r²SCAN predicts that ZrVSn (#139) has a size of the spin moment per vanadium atom with spin-orbit interaction included of 1.88 μ_B.

r²SCAN+rVV10 predicts that Rb2PdBi2 (Cmcm) has a Bi 6p electron count per atom (filled states) of 3.8 and a bismuth 6p band centre (filled states only, valence band top at zero) of -1.58 eV.

r²SCAN predicts that MnV3Se8 (#186) has a net magnetic moment μ of 0.51 μ_B/atom.

r²SCAN predicts that TiMo2Ga (#40) has a Ga 4p electron count per atom (filled states) of 2.4 and an EF-referenced center of mass of the occupied Ga 4p partial DOS of -2.83 eV.